monoclinic BaLi2SiTe3Se [Cm] by r²SCAN → electron effective mass m* 0.37 m_0
MnCdZnO3 [P-3m1] by r²SCAN (remark: not the ground state) → net spin moment 0.8 Bohr magnetons per atom
tetragonal intermetallic V2Ni5Pd [I4/mmm] by HSE06 → electronic density of states near the Fermi level (within about 0.4 eV) 0.481 states/eV per atom, spin polarization near the Fermi level 57.06 %, largest single-site spin moment (m_max) 1.508 μ_B, alloy formation enthalpy from the Pm-3m parent compounds VPd3 and VNi3 33.59 meV atom⁻¹
Sb3Se2 [R-3m] by HSE06 → enthalpy of formation -0.1 eV/atom